DFT results

1. diamond cubic Si (space group Fd-3m), interstitial Sc, charge +2, spin 1/2, about C3v symmetry, nucleus: Si with 4 Si at 2.35 to 2.36 Å, 4.55 Å from the atom with the most spin, mean of 3 alike: PBEsol on HSE06 geometries N↑ − N↓ in the atom's Voronoi cell 0.005 electrons